When HCOOH on free-standing graphene (adsorbed as the whole molecule, 0.77 per square nanometre) is calculated with r²SCAN+rVV10, the closest-contact distance between adsorbate H and surface C atoms not bonded to each other is 2.44 angstrom, the largest change in C-O bond length on adsorption is -0.004 angstrom, the largest change in O-H bond length on adsorption is 0.004 angstrom and the largest change in C-H bond length on adsorption is 0.001 angstrom.
When adsorbed CH<sub>3</sub>C(CH)CH on Mo(110) is calculated with optB88-vdW//rev-vdW-DF2 (remark: the same calculation in rev-vdW-DF2 missed its lab check), the energy of formation from CH<sub>4</sub>(g) and H<sub>2</sub>(g) is 2.18 eV.
We ran r2SCAN on an In atom (bonded to 6 O; 3.98 Å from the defect) at an O vacancy (charge +2; the missing O was bonded to 1 Ga and 2 Zn; nearest metals Zn at 1.9 Å, Zn at 2.0 Å, Ga at 2.2 Å, Zn at 3.3 Å and Ga at 3.5 Å) in low-density a-InGaZnO<sub>4</sub> (ρ = 5.24 g/cm³) (remark: not checked against measurements; a learned potential made the glass; without the cell's charged background, about 0.2 eV higher per unit of positive charge; with the core hole its sign may differ) and found that its initial-state In 1s core-level binding energy shift relative to the In average in the defect-free film is -0.19 eV and its initial-state chemical shift of the In 1s XPS binding energy from the same atom's defect-free value is 0.03 eV.
We ran r²SCAN+rVV10 on acetic acid adsorbed on aminated monoclinic HfO2(001), with 3.8 bridging NH2 and 3.8 bridging OH per nm² (adsorbed as the whole molecule, 0.95 per square nanometre) (remark: not checked against measurements; the surface is metastable, as it has a lower form; at best metastable, as a reacted form is lower in r2SCAN+rVV10; a bond of the surface opens) and found that its energy of adsorption, negative when adsorption is favorable is -1.19 eV.
When a free-standing (-111) film of 6 cation layers cut from monoclinic (P21/c) HfO2 (bare, doped with 1 Mg for Hf and 1 O vacancy per 44 Å² cell, dopants in the outermost cation layer) is calculated with one-shot HSE06 on r²SCAN+rVV10 orbitals and geometries (remark: not checked against measurements; the k-mesh can miss a band edge), the ionization potential (IP) at the face nearest the dopants is 7.30 eV, the energy from the valence band maximum to the vacuum level at the far face is 7.60 eV, the electron affinity E<sub>ea</sub> of the film face nearer the dopant atoms is 1.89 eV, the surface electron affinity on the side of the slab furthest from the dopant atoms is 2.18 eV and the calculated band gap (counting any surface states) is 5.41 eV.
We ran r2SCAN on tetragonal WSi<sub>2</sub> (tungsten disilicide) in I4/mmm, #139 (C11b-type structure, tensile axis [100], uniaxial stress state) (remark: past the first instability in r2SCAN) and found that its lowest normal-mode frequency of a small supercell at tensile strain ε = 15% (centre-of-mass translations omitted, negative for an unstable mode) is -2.03 THz.
When the ligand transfer F* + Ga(CH3)3 → CH3* + GaF(CH3)2, which hands CH3 to a top Al atom (originally bonded to 3 O and 3 F) on fluorinated α-phase Al<sub>2</sub>O<sub>3</sub>(0001) with 15.3 F per square nanometre (surface area of 1.37 nm² per cell) is calculated with rev-vdW-DF2//r²SCAN+rVV10 (remark: not checked against measurements), the ΔE<sub>ads</sub> before reaction (negative if bound) is -0.33 eV.
When a W atom (in Cl4W; bonded to 4 Cl, and to O of the surface) of the adsorbed product of the step O-H* + WCl5 → O-WCl4* + HCl on OH-terminated α-cristobalite SiO<sub>2</sub>(101) bearing 4.9 single Si–OH groups per square nanometer (θ = 0.61 nm⁻²) is calculated with r²SCAN ΔSCF on r²SCAN+rVV10 geometries (remark: its lab check passed, but had no case like this; its calibration, in a metal, may not carry over; the product may have lower forms; about the mean of a spin-split line; functionals disagree widely; less sure for a transition metal in a compound), the binding energy E<sub>b</sub> of the tungsten 4f7/2 level with respect to the vacuum level of the surface without adsorbates (calibrated to one measured line) is 41.54 eV.
When the reaction AsH3(g) → AsH2* + H* (dissociative adsorption; AsH2 goes to the Ga atom and H to the Ge atom) at the two atoms of one dimer (bare Ge and bare Ga) on bare Ge(001)-2×1 surface (A = 2.56 nm² per surface cell) is calculated with r²SCAN+rVV10 (remark: not checked against measurements), the reaction energy ΔE, separated reactants → product is -1.28 eV.
When cyclo[CH(O)CH<sub>2</sub>CH<sub>2</sub>CHCHCH]* + O* → cyclo[CH(O)CH<sub>2</sub>CHCHCHCH]* + OH* on Ru(10-15) is calculated with RPBE//rev-vdW-DF2, the activation energy relative to the separately adsorbed reactants is 1.47 eV.
When Ge–O bond cleavage in GeCl<sub>3</sub>-OGeH<sub>3</sub> (a cluster model of GeO<sub>2</sub>) by HF together with H<sub>3</sub>O⁺ in aqueous solution (associative mechanism, 3 additional explicit waters, preformed etchant complex at 1 mol/L) is calculated with LC-ωPBE-D3(BJ)/SMD//B3LYP-D4 (remark: this method missed its lab check; the change with temperature is unreliable), the log10 of the per-bond transition state theory rate in s⁻¹ at 80 °C with 1 M preformed etchant complex is 3.2.
We ran r²SCAN+rVV10//rev-vdW-DF2 on the reaction SiH3CH3(g) → SiC(s) + 3 H2(g) (remark: not checked against measurements) and found that its ΔE<sub>el</sub> for the reaction is 0.08 eV, its ΔG<sub>rxn</sub> (200 °C, each gas at 1 bar) is -1.11 eV, its ΔG<sub>rxn</sub> (300 °C, each gas at 1 bar) is -1.29 eV and its ΔG<sub>rxn</sub> (400 °C, each gas at 1 bar) is -1.48 eV.
We ran HSE06 on Pt on Si's site next to interstitial O in diamond cubic Si in Fd-3m (charge -1, spin 1/2, about Cs symmetry, nucleus: Si with 4 Si at 2.32 to 2.37 Å, 3.86 Å from the atom with the most spin, mean of 2 alike) (remark: sensitive to the k-mesh) and found that its site spin magnetisation (Voronoi-cell integration) is 0.023 electrons, its s-projected spin magnetization within the atom's PAW sphere is 0.003 electrons and its local p-channel spin population (PAW-sphere projection) is 0.009 electrons.
We ran ωB97M-V//ωB97X-D3(BJ) on the gas-phase reaction MoOCl4 + SiF(OH)(OSiH3)2 → MoO(OSiF(OSiH3)2)Cl3 + HCl (second reactant: a molecular model of a silanol beside a fluoride; surface modeled: silica) and found that its Eckart transmission coefficient for the highest-energy transition state at 100 °C is 1.6, its Eckart transmission coefficient for the highest-energy transition state at 200 °C is 1.4, its Eckart transmission coefficient for the highest-energy transition state at 300 °C is 1.2 and its Eckart transmission coefficient for the highest-energy transition state at 400 °C is 1.2.
When the reaction O-[C3H9Si]* + Ru(EtCp)2 → O-Ru(EtCp)* + [C3H9Si]EtCp (Ru(EtCp)2 = bis(ethylcyclopentadienyl)ruthenium) at a full inhibitor layer of (dimethylamino)trimethylsilane (bound by SiMe3(NMe2) + H* → SiC3H9* + C2H7N; 3.4 per nm²), less one molecule per cell, on a-TiO<sub>2</sub> with an OH site density of 4.1 sites/nm² (A = 1.46 nm² per cell) is calculated with r²SCAN+rVV10 (remark: one patch of a glass that a learned potential made), the transition-state Bader charge of the reacting O atom is -1.26 e, the transition-state Bader charge of the reacting Si atom is 2.92 e, the transition-state Bader charge of the reacting Ru atom is 0.79 e and the transition-state Bader charge of the reacting C atom is -0.44 e.
We ran r²SCAN+rVV10 on imidazole adsorbed on a-Si<sub>3</sub>N<sub>4</sub> slab terminated by NH<sub>2</sub> (4.3 nm⁻²) and NH (4.3 nm⁻²) (A = 1.16 nm² per cell) (remark: not checked against measurements; one patch of a glass that a learned potential made; the slab has a lower form) and found that its energy change on adsorption of the intact molecule (negative if bound) is -0.96 eV.
When a random distribution of rhodium vacancies in orthorhombic RhSi (rhodium silicide) in Pnma, #62 (defect-to-lattice-site ratio 12.0:100, corresponding to 24% of the rhodium positions) is calculated with PBEsol, the ρ<sub>calc</sub> is 6.89 g/cm³ and the (V − V<sub>perfect</sub>)/V<sub>perfect</sub> at equal number of lattice sites (uncertainty ≥ 0.5 pp) is -5.2 %.
When the reaction MoO2Cl2 → MoO2Cl* + Cl* (dissociative adsorption) on adsorbate-free AlN(10-10) (A = 0.93 nm² per surface cell) is calculated with ωB97M-V//r²SCAN+rVV10 (remark: not checked against measurements), the reaction energy ΔE, separated reactants → product is -4.77 eV.
When O-site As (As<sub>O</sub>) in magnesium aluminate spinel in Fd-3m, #227 (growth conditions chosen to minimise the dopant's formation energy, chemical potentials of -0.06 eV (As) and -4.78 eV (O) referenced to the elements) is calculated with r²SCAN with HSE06 band edges (remark: not checked against measurements), the charge-state +2 formation energy (E<sub>F</sub> at the VB maximum) is -0.75 eV, the charge-state +1 formation energy (E<sub>F</sub> at the VB maximum) is 1.99 eV, the charge-state 0 formation energy (E<sub>F</sub> at the VB maximum) is 5.71 eV, the charge-state -1 formation energy (E<sub>F</sub> at the VB maximum) is 10.10 eV and the formation energy with the Fermi level at midgap is 5.58 eV.
When an O atom (bonded to 3 Ga; 3.10 Å from the defect) at interstitial H (charge +1; as a hydroxyl; nearest metals Ga at 2.3 Å, Ga at 2.4 Å, Zn at 2.4 Å, Ga at 2.7 Å and Ga at 2.8 Å) in amorphous Ga-Zn-O with Ga:Zn = 5:1 is calculated with HSE06 on r²SCAN geometries (remark: such values missed their lab check; a learned potential made the glass), the oxygen-17 quadrupolar coupling C_Q is 5.18 MHz.
When the reaction SiCl2F* → SiCl2* + F* on Co/Si-terminated CoSi(100) is calculated with optB88-vdW//rev-vdW-DF2 (remark: not checked against measurements), the reaction energy with each species adsorbed separately is 0.57 eV.
When the reaction SiF* + H* → HF* + Si* on Si-terminated tetragonal MoSi<sub>2</sub>(112) is calculated with rev-vdW-DF2, the TS F···Si distance (bond cleavage) is 2.17 angstrom, the length of the forming F-H bond in the transition state is 1.02 angstrom, the imaginary frequency of the transition state (magnitude, rigid slab) is 55 1/cm, the net atomic Bader charges summed over the adsorbate in the transition state is 0.24 e and the E<sub>ZPE</sub>(TS) − E<sub>ZPE</sub>(IS) is -0.03 eV.
When gaseous Hf(NH2)(NMe2)3 (name: amidotris(dimethylamido)hafnium) is calculated with ωB97M-V//ωB97X-D3(BJ) (remark: not checked against measurements; the ion is at best metastable), the adiabatic electron affinity EA_ad is -0.77 eV and the anion VDE is 0.32 eV.
We ran ωB97M-V//ωB97X-D3(BJ) on the gas-phase dissociative electron attachment e⁻ + SOF → SO + F⁻ (remark: not checked against measurements) and found that its thermodynamic threshold energy at 0 K is 0.38 eV.
When one HF molecule in carbon-bridged OSG (SiCOH) with bridging CH<sub>2</sub>:O = 1:3 (model Si<sub>32</sub>C<sub>16</sub>O<sub>48</sub>H<sub>32</sub>) (lowest-energy site in one cell, centered 2.38 Å from the nearest atom of the pristine glass, shortest contact H–O 1.61 Å) is calculated with PBE0-D3(BJ) on r²SCAN+rVV10 geometries (remark: not checked against measurements; the glass is a bond-switching model), the solution energy (relative to the free gas, negative if bound) is -0.46 eV.
When the elementary step HCN* + * → CN* + H* on NiSi<sub>2</sub>(111) with Si termination is calculated with RPBE//rev-vdW-DF2, the E<sub>TS</sub> − E<sub>IS</sub>, with the adsorbed reactant as initial state is 0.78 eV and the transition-state energy relative to the gas-phase reactant is 0.45 eV.
When the reaction Al(acac)(CH3)2* → Al(acac)(CH3)* + CH3* on Al-terminated θ-CuAl2(001) (acac: acetylacetonate) is calculated with harmonic transition-state theory on rev-vdW-DF2 (remark: this method missed its lab check on barriers), the log10(k<sub>1</sub>/s⁻¹), forward step, T = 200 °C is 7.5, the log10(k<sub>1</sub>/s⁻¹), forward step, T = 300 °C is 8.3, the log10(k<sub>1</sub>/s⁻¹), forward step, T = 400 °C is 8.9, the base-10 logarithm of the per-site reverse rate constant in s⁻¹ at 300 °C and unit coverages is 6.2 and the reactive sticking coefficient at 300 °C (log10) is 0.0.
When the gas-phase dissociative ionization e⁻ + VO(OiPr)3 → VO(OiPr)2⁺ + OiPr + 2 e⁻ is calculated with B2GP-PLYP-D3(BJ)//ωB97X-D3(BJ) (remark: not checked against measurements), the thermodynamic threshold energy at 0 K is 11.38 eV.
When oxygen vacancy in amorphous mixed Ga–Zn oxide, metal ratio Ga:Zn = 1:2 (sample-averaged, Fermi level at the conduction band minimum (n-type limit), ½O<sub>2</sub> reference) is calculated with DD-PBE0 (remark: a learned potential made the glass; not checked against measurements), the combined formation (lowest) and long-range migration energy, E<sub>f</sub> + E<sub>b</sub>, in the +2 charge state is 5.74 eV.
We ran PBEsol on rescaled r²SCAN geometries on N bound to a monovacancy in cubic W (tungsten) in Im-3m, #229 (N coordinated by 5 W, vacancy formation energy included, N referenced to gas-phase N<sub>2</sub>) (remark: not checked against measurements) and found that its solution energy E<sub>sol</sub> excluding zero-point energy is 2.00 eV and its impurity solution energy after r2SCAN zero-point correction is 2.02 eV.
When the reaction RuCp2 → Ru(C5H5)* + C5H5* (RuCp2 = bis(cyclopentadienyl)ruthenium) on amorphous Ta2O5 with 4.7 OH per nm² (1.27 nm² cell) is calculated with r²SCAN+rVV10 (remark: this method missed its lab check on barriers; one patch of a glass that a learned potential made; the saddle may be that of another motion; the slab has a lower form), the activation barrier relative to the adsorbed state is 2.51 eV and the TS energy relative to separated reactants is 1.35 eV.
We ran unimolecular rate theory on PBE0-D3(BJ) on gaseous Pt(acac)2 (10 Pa in 100 Pa of N2, acac: acetylacetonate) (remark: the same calculation in ωB97M-V missed its lab check on main-group rates) and found that its log10 of the upper-bound overall first-order rate of one-step unimolecular decomposition in s⁻¹ at 100 °C is -21.2, its log10 of the upper-bound overall first-order rate of one-step unimolecular decomposition in s⁻¹ at 200 °C is -12.0, its log10 of the upper-bound overall first-order rate of one-step unimolecular decomposition in s⁻¹ at 300 °C is -6.0, its log10 of the upper-bound overall first-order rate of one-step unimolecular decomposition in s⁻¹ at 400 °C is -1.7 and its lower bound on the temperature at which the total one-step unimolecular decomposition rate reaches 0.01 s⁻¹ is 395 °C.